Computed values

Q: What does transition-state theory on rev-vdW-DF2//r2SCAN+rVV10 give for the reaction [C2H4S2]H* + HfCl4 → [C2H4S2]HfCl3* + HCl at a full inhibitor layer of 1,2-ethanedithiol (bound by ethanedithiol + OH* → C2H5S2* + H2O; 3.3 per nm²), less one molecule per cell, on amorphous HfO2 with 6.7 OH per nm² (1.19 nm² cell, gas at 10 Pa) (remark: not checked against measurements; one patch of a glass that a learned potential made; with estimated vibrations)?
A: The log10 of the rate constant of the reaction from the adsorbed state in s⁻¹ (250 °C) is 3.1.